{"compound": "gas-phase proton-transfer reaction Al(CH3)F2 + HF → AlF3 + CH4", "method": "r²SCAN-D4//ωB97X-D3(BJ)", "enthalpy of reaction at 298 K [kJ mol⁻¹]": -165.7}
{"compound": "gas-phase protolysis Mo(N(CH3)2)4 + (CH3)2NNH2 → Mo(CH3N(CH3)NH)(N(CH3)2)3 + HN(CH3)2", "method": "PBE0-D3(BJ)//ωB97X-D3(BJ)", "remark": "the same calculation in ωB97M-V missed its lab check on transition metals' reaction enthalpies", "enthalpy of reaction at 298 K [kJ mol⁻¹]": 1.6}
{"compound": "gas-phase silylation reaction Zn(C2H5)2 + Si2Cl6 → Zn(SiCl3)(C2H5) + SiCl3CH2CH3", "method": "ωB97M-V//ωB97X-D3(BJ)", "remark": "not checked against measurements", "enthalpy of reaction at 298 K [kJ mol⁻¹]": -84.5, "reaction Gibbs free energy (T = 100 °C, p = 1 bar) [kJ mol⁻¹]": -90.3, "reaction Gibbs free energy (T = 200 °C, p = 1 bar) [kJ mol⁻¹]": -92.2, "reaction Gibbs free energy (T = 300 °C, p = 1 bar) [kJ mol⁻¹]": -94.0, "reaction Gibbs free energy (T = 400 °C, p = 1 bar) [kJ mol⁻¹]": -96.0}
{"compound": "the gas-phase protolysis Sn(CH3)4 + CH3CH2OH → Sn(CH3CH2O)(CH3)3 + CH4", "method": "PW6B95-D3(BJ)//ωB97X-D3(BJ)", "enthalpy of reaction at 298 K [kJ mol⁻¹]": -58.1}
{"compound": "gas-phase proton-transfer reaction Ga(C2H5)2(OH) + H2O → Ga(C2H5)(OH)2 + C2H6", "method": "PW6B95-D3(BJ)//ωB97X-D3(BJ)", "enthalpy of reaction at 298 K [kJ mol⁻¹]": -85.1}
{"compound": "gas-phase insertion TiCpCl3 + SiF2 → Ti(SiClF2)CpCl2", "method": "ωB97M-V//ωB97X-D3(BJ)", "remark": "this method missed its lab check on transition metals' reaction enthalpies", "enthalpy of reaction at 298 K [kJ mol⁻¹]": -105.7, "reaction Gibbs free energy (T = 100 °C, p = 1 bar) [kJ mol⁻¹]": -35.9, "reaction Gibbs free energy (T = 200 °C, p = 1 bar) [kJ mol⁻¹]": -16.2, "reaction Gibbs free energy (T = 300 °C, p = 1 bar) [kJ mol⁻¹]": 3.5, "reaction Gibbs free energy (T = 400 °C, p = 1 bar) [kJ mol⁻¹]": 23.1}
{"compound": "Cu(Me-amd)(g) + H(g) → Cu(CH3NC(CH2)NCH3)(g) + H2(g)", "system": "Me-amd: N,N'-dimethylacetamidinate", "method": "ωB97M-V//ωB97X-D3(BJ)", "remark": "this method missed its lab check on transition metals' reaction enthalpies", "enthalpy of reaction at 298 K [kJ mol⁻¹]": -26.5, "reaction Gibbs free energy (T = 100 °C, p = 1 bar) [kJ mol⁻¹]": -30.8, "reaction Gibbs free energy (T = 200 °C, p = 1 bar) [kJ mol⁻¹]": -32.5, "reaction Gibbs free energy (T = 300 °C, p = 1 bar) [kJ mol⁻¹]": -34.3, "reaction Gibbs free energy (T = 400 °C, p = 1 bar) [kJ mol⁻¹]": -36.3}
{"compound": "the gas-phase abstraction Al(C2H5)3 + Cl → Al(C2H4)(C2H5)2 + HCl", "method": "PBE0-D3(BJ)//ωB97X-D3(BJ)", "enthalpy of reaction at 298 K [kJ mol⁻¹]": -78.9}
{"compound": "ligand-exchange pathway from CuI + Al(CH3)2Cl to CuCl + Al(CH3)2I in the gas phase", "method": "PW6B95-D3(BJ)//ωB97X-D3(BJ)", "remark": "not checked against measurements", "enthalpy of reaction at 298 K [kJ mol⁻¹]": 57.9}
{"compound": "formation of RhH(Me-amd)(SH)(CO)2 from Rh(Me-amd)(CO)2 and H2S by gas-phase oxidative addition", "system": "Me-amd: N,N'-dimethylacetamidinate", "method": "r²SCAN-D4//ωB97X-D3(BJ)", "remark": "the same calculation in ωB97M-V missed its lab check on transition metals' reaction enthalpies; a species has a lower, rearranged form", "enthalpy of reaction at 298 K [kJ mol⁻¹]": -3.8}
{"compound": "formation of CoH(CH2CHCH2)(CH3O)(CO)2 from Co(CH2CHCH2)(CO)2 and CH3OH by gas-phase oxidative addition", "method": "r²SCAN-D4//ωB97X-D3(BJ)", "remark": "the same calculation in ωB97M-V missed its lab check on transition metals' reaction enthalpies; a species has a lower, rearranged form; the path may end in a higher isomer of the product", "enthalpy of reaction at 298 K [kJ mol⁻¹]": 46.3}
{"compound": "formation of RuH3(SiHCl2)(PF3)3 from RuH2(PF3)3 and SiH2Cl2 by gas-phase oxidative addition", "method": "r²SCAN-D4//ωB97X-D3(BJ)", "remark": "the same calculation in ωB97M-V missed its lab check on transition metals' reaction enthalpies", "enthalpy of reaction at 298 K [kJ mol⁻¹]": -135.7}
{"compound": "vapor-phase conversion of IrCl3 to Ir((CH3)3CNH)Cl2 by protonolysis with (CH3)3CNH2 (byproduct HCl)", "method": "CCSD(T)//ωB97X-D3(BJ)", "remark": "the same calculation in ωB97M-V missed its lab check on transition metals' reaction enthalpies; strong spin-orbit coupling is left out", "enthalpy of reaction at 298 K [kJ mol⁻¹]": -80.2}
{"compound": "gas-phase proton-transfer reaction NiCl2 + PH3 → Ni(PH2)Cl + HCl", "method": "PBE0-D3(BJ)//ωB97X-D3(BJ)", "remark": "the same calculation in ωB97M-V missed its lab check on transition metals' reaction enthalpies", "enthalpy of reaction at 298 K [kJ mol⁻¹]": 78.7}
{"compound": "ligand-exchange pathway from NbH2F3 + AlH3 to NbH3F2 + AlH2F in the gas phase", "method": "r²SCAN-D4//ωB97X-D3(BJ)", "remark": "not checked against measurements", "enthalpy of reaction at 298 K [kJ mol⁻¹]": -46.4}
{"compound": "the gas-phase ligand exchange RhF6 + AlI3 → RhF5I + AlFI2", "method": "r²SCAN-D4//ωB97X-D3(BJ)", "remark": "not checked against measurements; spin-contaminated; a ground state's spin is unsure", "enthalpy of reaction at 298 K [kJ mol⁻¹]": -119.9}
{"compound": "gas-phase oxidative addition Ru(Me-amd)2(CO) + SiH2Cl2 → RuH(Me-amd)2(SiHCl2)(CO)", "system": "Me-amd: N,N'-dimethylacetamidinate", "method": "ωB97M-V//ωB97X-D3(BJ)", "remark": "this method missed its lab check on transition metals' reaction enthalpies; the bond is only partly broken in the product", "enthalpy of reaction at 298 K [kJ mol⁻¹]": -137.0, "reaction Gibbs free energy (T = 100 °C, p = 1 bar) [kJ mol⁻¹]": -61.3, "reaction Gibbs free energy (T = 200 °C, p = 1 bar) [kJ mol⁻¹]": -41.2, "reaction Gibbs free energy (T = 300 °C, p = 1 bar) [kJ mol⁻¹]": -21.4, "reaction Gibbs free energy (T = 400 °C, p = 1 bar) [kJ mol⁻¹]": -1.8}
{"compound": "homogeneous gas reaction WO2Cl2 + HCOOH → WO(HCOO)(OH)Cl2 (addition route)", "method": "ωB97M-V//ωB97X-D3(BJ)", "remark": "not checked against measurements", "enthalpy of reaction at 298 K [kJ mol⁻¹]": -51.4, "reaction Gibbs free energy (T = 100 °C, p = 1 bar) [kJ mol⁻¹]": 14.5, "reaction Gibbs free energy (T = 200 °C, p = 1 bar) [kJ mol⁻¹]": 31.9, "reaction Gibbs free energy (T = 300 °C, p = 1 bar) [kJ mol⁻¹]": 49.0, "reaction Gibbs free energy (T = 400 °C, p = 1 bar) [kJ mol⁻¹]": 65.9}
{"compound": "the gas-phase addition WO2Cl2 + HF → WO(OH)Cl2F", "method": "PW6B95-D3(BJ)//ωB97X-D3(BJ)", "remark": "not checked against measurements", "enthalpy of reaction at 298 K [kJ mol⁻¹]": -62.5}
{"compound": "gas-phase proton-transfer reaction SnH2(CH3)2 + H2 → SnH3(CH3) + CH4", "method": "r²SCAN-D4//ωB97X-D3(BJ)", "enthalpy of reaction at 298 K [kJ mol⁻¹]": -34.3}
{"compound": "abstraction reaction IrF6 + GeH3 → IrF5 + GeH3F in the gas phase", "method": "PW6B95-D3(BJ)//ωB97X-D3(BJ)", "remark": "the same calculation in ωB97M-V missed its lab check on transition metals' reaction enthalpies; a ground state's spin is unsure; strong spin-orbit coupling is left out", "enthalpy of reaction at 298 K [kJ mol⁻¹]": -209.4}
{"compound": "formation of NiH(CH3)(PF3)3 from Ni(PF3)3 and CH4 by gas-phase oxidative addition", "method": "PW6B95-D3(BJ)//ωB97X-D3(BJ)", "remark": "the same calculation in ωB97M-V missed its lab check on transition metals' reaction enthalpies; a species has a lower, rearranged form", "enthalpy of reaction at 298 K [kJ mol⁻¹]": 90.9}
{"compound": "gas-phase proton-transfer reaction Hf(NH2)F3 + NH3 → Hf(NH2)2F2 + HF", "method": "PW6B95-D3(BJ)//ωB97X-D3(BJ)", "remark": "the same calculation in ωB97M-V missed its lab check on transition metals' reaction enthalpies", "enthalpy of reaction at 298 K [kJ mol⁻¹]": 111.5}
{"compound": "gas-phase proton-transfer reaction PtCl2(CO)2 + H2O2 → Pt(OOH)Cl(CO)2 + HCl", "method": "r²SCAN-D4//ωB97X-D3(BJ)", "remark": "the same calculation in ωB97M-V missed its lab check on transition metals' reaction enthalpies", "enthalpy of reaction at 298 K [kJ mol⁻¹]": 46.1}
{"compound": "gas-phase proton-transfer reaction In(CH3)2I + HI → In(CH3)I2 + CH4", "method": "CCSD(T)//ωB97X-D3(BJ)", "enthalpy of reaction at 298 K [kJ mol⁻¹]": -158.1}
{"compound": "Rh(hfac)(CO) + CH4 → RhH(hfac)(CH3)(CO) (gas phase, oxidative addition)", "system": "hfac: hexafluoroacetylacetonate", "method": "PBE0-D3(BJ)//ωB97X-D3(BJ)", "remark": "the same calculation in ωB97M-V missed its lab check on transition metals' reaction enthalpies; a species has a lower, rearranged form", "enthalpy of reaction at 298 K [kJ mol⁻¹]": -41.2}
{"compound": "gas-phase abstraction Al(CH3CH(CH3)O)(CH3)2 + Br → Al(CH3CH(CH3)O)(CH2)(CH3) + HBr", "method": "ωB97M-V//ωB97X-D3(BJ)", "enthalpy of reaction at 298 K [kJ mol⁻¹]": 56.3, "reaction Gibbs free energy (T = 100 °C, p = 1 bar) [kJ mol⁻¹]": 48.3, "reaction Gibbs free energy (T = 200 °C, p = 1 bar) [kJ mol⁻¹]": 45.6, "reaction Gibbs free energy (T = 300 °C, p = 1 bar) [kJ mol⁻¹]": 42.8, "reaction Gibbs free energy (T = 400 °C, p = 1 bar) [kJ mol⁻¹]": 39.9}
{"compound": "gas-phase addition Mo((CH3)3CN)2(N(CH3)2)2 + BH3 → MoH(BH2NC(CH3)3)((CH3)3CN)(N(CH3)2)2", "method": "r²SCAN-D4//ωB97X-D3(BJ)", "remark": "not checked against measurements; a species has a lower, rearranged form", "enthalpy of reaction at 298 K [kJ mol⁻¹]": -93.3}
{"compound": "the gas-phase protolysis Rh(EtCp)(chd) + HCl → Rh(chd)Cl + EtCpH", "system": "EtCpH: 1-ethylcyclopentadiene, chd: 1,3-cyclohexadiene", "method": "PW6B95-D3(BJ)//ωB97X-D3(BJ)", "remark": "the same calculation in ωB97M-V missed its lab check on transition metals' reaction enthalpies", "enthalpy of reaction at 298 K [kJ mol⁻¹]": 88.9}
{"compound": "the gas-phase protolysis ScCp2Cl + HBr → ScCp2Br + HCl", "method": "r²SCAN-D4//ωB97X-D3(BJ)", "remark": "the same calculation in ωB97M-V missed its lab check on transition metals' reaction enthalpies", "enthalpy of reaction at 298 K [kJ mol⁻¹]": -4.1}
{"compound": "gas-phase SiH2Cl2 activation by Ru(dmbd)(CO)2 to form the oxidative addition product Ru(SiH2Cl)(dmbd)Cl(CO)2", "system": "dmbd: 2,3-dimethylbutadiene", "method": "PW6B95-D3(BJ)//ωB97X-D3(BJ)", "remark": "the same calculation in ωB97M-V missed its lab check on transition metals' reaction enthalpies", "enthalpy of reaction at 298 K [kJ mol⁻¹]": -67.7}
{"compound": "SiF2(CH3)(N(CH3)2)(g) + HF(g) → SiF3N(CH3)2(g) + CH4(g)", "method": "r²SCAN-D4//ωB97X-D3(BJ)", "enthalpy of reaction at 298 K [kJ mol⁻¹]": -149.8}